First-principles data

* BaPtSn3 (I4mm), r2SCAN structure: PBEsol mean Fermi velocity 7.54 ×10⁵ m/s
* oxygen interstitial in low-density a-InGaZnO4 with a density of 5.24 g cm⁻³, peroxide when q = 0, with d(O–In) = 2.18, 2.21 Å for one O, d(O–Ga) = 1.96 Å and d(O–In) = 2.22 Å for the other: r2SCAN (remark: a learned potential made the glass; not checked against measurements, and a related check on crystals missed; the RPA puts such levels lower in energy; one site in one model) transition level below conduction band (0/-2) 1.22 eV